First-principles data

Crystal  System  Functional  Remark  Energy of the heaped or upright form less the flat-lying form [eV]
2-atom cluster of palladium on an α-cristobalite SiO2(101) slab terminated with 4.9 single silanols nm⁻²  not reacted with the substrate  rev-vdW-DF2  the same calculation in r2SCAN+rVV10 missed its lab check  0.77